{"compound": "TaAu5", "space_group": "C2/m", "method": "DFT-PBEsol", "formation energy from the elements [eV/atom]": -0.01}
{"compound": "RhIn2", "space_group": "Fm-3m", "method": "BEEF-vdW", "formation energy from the elements [eV/atom]": -0.26}
{"compound": "VGe2", "space_group": "I4/mmm", "method": "BEEF-vdW", "formation energy from the elements [eV/atom]": -0.08}
{"compound": "SrPd2GaP", "space_group": "I4mm", "method": "r²SCAN+SOC", "formation energy from the elements [eV/atom]": -0.86}